r²SCAN predicts that YAg(SeO₄)₂ [R-3] has a distance between the nearest selenium and oxygen atoms of 1.61 Å, a distance between the nearest yttrium and oxygen atoms of 2.27 Å and a distance between the nearest silver and oxygen atoms of 2.92 Å.
r²SCAN gives TlC₃ON₃ [C2/c] a distance between the nearest carbon and nitrogen atoms of 1.16 Å, a distance between the nearest oxygen and nitrogen atoms of 1.26 Å and a distance between the nearest thallium and oxygen atoms of 2.74 Å.
r²SCAN predicts that ScGaAl [Immm] has a distance between the nearest gallium and aluminum atoms of 2.51 Å and a distance between the nearest scandium and gallium atoms of 2.98 Å.
r²SCAN gives RaSrBiCmO₆ [P-1] a distance between the nearest bismuth and oxygen atoms of 2.11 Å, a Cm–O nearest-neighbor distance of 2.27 Å, a distance between the nearest strontium and oxygen atoms of 2.58 Å and a distance between the nearest radium and oxygen atoms of 2.81 Å.
r²SCAN predicts that Ca₃CuAg₃ [C2/m] has a distance between the nearest copper and silver atoms of 2.58 Å, a closest Ag–Ag contact distance of 2.80 Å, a distance between the nearest calcium and copper atoms of 3.07 Å and a distance between the nearest calcium and silver atoms of 3.08 Å.
r²SCAN+U+rVV10 gives Cu₂AuCl₆ [C2/c] a distance between the nearest copper and chlorine atoms of 2.21 Å and a distance between the nearest gold and chlorine atoms of 2.31 Å.
r²SCAN predicts that Zr4SnN3 [P63/mmc] has a distance between the nearest zirconium and nitrogen atoms of 2.26 Å and a distance between the nearest zirconium and tin atoms of 3.08 Å.
r²SCAN+U predicts that KPbPuCl₆ [P4₂nm] has a distance between the nearest plutonium and chlorine atoms of 2.74 Å, a distance between the nearest lead and chlorine atoms of 2.89 Å and a distance between the nearest potassium and chlorine atoms of 3.04 Å.
r²SCAN gives BaSrMg₂Si₂ [P4mm] a distance between the nearest magnesium and silicon atoms of 2.80 Å, a distance between the nearest strontium and silicon atoms of 3.38 Å and a distance between the nearest barium and silicon atoms of 3.42 Å.
r²SCAN predicts that MoZn₇ [Fm-3m] has a distance between the nearest molybdenum and zinc atoms of 2.72 Å and a closest Zn–Zn contact distance of 2.72 Å.
r²SCAN+rVV10 gives SrBiAs [P21/m] a closest As–As contact distance of 2.57 Å, a closest Bi–Bi contact distance of 3.06 Å and a distance between the nearest strontium and arsenic atoms of 3.31 Å.
r²SCAN predicts that CeAm2N3 [Immm] has a distance between the nearest cerium and nitrogen atoms of 2.49 Å and a distance between the nearest americium and nitrogen atoms of 2.52 Å.
r²SCAN gives Sm₂Cr₂Fe₁₅ [R-3m] a closest Cr–Cr contact distance of 1.95 Å, a closest Fe–Fe contact distance of 2.45 Å and a distance between the nearest samarium and iron atoms of 3.02 Å.
r²SCAN+rVV10 predicts that FrB3H8 [Cmcm] has a distance between the nearest boron and hydrogen atoms of 1.20 Å and a distance between the nearest francium and hydrogen atoms of 2.99 Å.
r²SCAN predicts that Li₄CaEuGe₂ [Pmm2] has a closest Li–Li contact distance of 2.61 Å, a distance between the nearest lithium and germanium atoms of 2.68 Å, a distance between the nearest calcium and germanium atoms of 3.12 Å and a distance between the nearest europium and germanium atoms of 3.14 Å.
r²SCAN+rVV10 predicts that CsCuRhBr₆ [C2] has a distance between the nearest copper and bromine atoms of 2.43 Å, a distance between the nearest rhodium and bromine atoms of 2.47 Å and a distance between the nearest cesium and bromine atoms of 3.54 Å.